DFT results

Crystal  System  Method  Remark  ΔEa,app (covered − clean), with gas-phase reference states [eV]
CH3OH* dissociation into CH3* and OH* on Mo(110) with 2.9 preadsorbed (CH3)3CN per nm²  1.75 nm² cell  RPBE//rev-vdW-DF2  a structure isn't fully relaxed; a lower path, on which other bonds change too, may exist; the clean surface's cell may differ in width  0.71
reaction Ru(CH2CHCHCH2)(PhEt)* + O* → Ru(cyclo[C(CHCH3)CHCHCHCHCH])(CH2CHCHCH2)* + OH* on Ru(0001) precovered with 7.5 O per nm²  1.59 nm² cell, PhEt: ethylbenzene  rev-vdW-DF2  this method missed its lab check on clean surfaces' barriers; the barrier may be far too high, as the path may not begin at the reactant's lowest pose; the barrier may be too low, as DFT didn't follow the whole path; the clean surface's cell may differ in width  1.34
Si3H8* dissociation to SiH3SiH2SiH2* and H* on the Co/Si-terminated CoSi(100) surface at a preadsorbed CH2CHCH2 coverage of 3.4 nm⁻²  1.17 nm² cell  optB88-vdW//rev-vdW-DF2  the same calculation in rev-vdW-DF2 missed its lab check on clean surfaces' barriers; the layer rearranges into a higher form than its reference, and a lower one may exist; the clean surface's value is doubtful; the top lies below the separated reactants or products  1.53